DFT results

Compound; Space group; Method; Result
Sc₂PdAl intermetallic; Fm3̄m, No. 225; r2SCAN; "unscreened Drude plasma frequency ħω_p 4.99 eV; lowest plasmon frequency 12.87 eV; solar-weighted absorptance of an optically thick sample 48 %; T_lum (film thickness 10 nm) 43 %; average interband ε₂ between 800 and 2500 nm 9.4"
NbVMn₂ intermetallic; Pmma, No. 51; r2SCAN; "unscreened Drude plasma frequency ħω_p 5.13 eV; unscreened plasma energy (minimum over polarisation directions) 4.45 eV; lowest plasmon frequency 11.25 eV; solar-weighted absorptance of an optically thick sample 42 %; T_lum (film thickness 10 nm) 23 %; spectral width of the hyperbolic regime 0.00 eV"
cobalt monoboride; Cmcm, No. 63; r2SCAN; "unscreened Drude plasma frequency ħω_p 3.41 eV; lowest plasmon frequency 11.95 eV; solar-weighted absorptance of an optically thick sample 48 %; T_lum (film thickness 10 nm) 19 %; average interband ε₂ between 800 and 2500 nm 23"
Y₆InGe₂Se₃; C2/m, No. 12; r2SCAN+rVV10; "unscreened Drude plasma frequency ħω_p 2.08 eV; unscreened plasma energy (minimum over polarisation directions) 1.60 eV; lowest plasmon frequency 15.39 eV; solar-weighted absorptance of an optically thick sample 57 %; T_lum (film thickness 10 nm) 42 %; spectral width of the hyperbolic regime 0.00 eV"
Ba₃Cu₂In₉ intermetallic; Immm, No. 71; r2SCAN; "unscreened Drude plasma frequency ħω_p 3.32 eV; unscreened plasma energy (minimum over polarisation directions) 3.00 eV; lowest plasmon frequency 10.59 eV; −ε1/ε2 at 633 nm 0.18; solar-weighted absorptance of an optically thick sample 37 %; T_lum (film thickness 10 nm) 20 %"
YHf₂NiCu₂Al₃; Amm2, No. 38; r2SCAN; "unscreened Drude plasma frequency ħω_p 3.24 eV; unscreened plasma energy (minimum over polarisation directions) 2.83 eV; lowest plasmon frequency 15.43 eV; solar-weighted absorptance of an optically thick sample 44 %; T_lum (film thickness 10 nm) 24 %; spectral width of the hyperbolic regime 0.00 eV"
CaPd₅Bi₂ intermetallic; Immm, No. 71; r2SCAN; "unscreened Drude plasma frequency ħω_p 3.81 eV; unscreened plasma energy (minimum over polarisation directions) 3.08 eV; lowest plasmon frequency 8.54 eV; −ε1/ε2 at 633 nm 0.27; solar-weighted absorptance of an optically thick sample 41 %; T_lum (film thickness 10 nm) 29 %"
Y2NiAl2; Immm; r2SCAN; "unscreened Drude plasma frequency ħω_p 3.26 eV; unscreened plasma energy (minimum over polarisation directions) 2.32 eV; lowest plasmon frequency 13.86 eV; −ε1/ε2 at 633 nm 0.10; solar-weighted absorptance of an optically thick sample 45 %; T_lum (film thickness 10 nm) 32 %"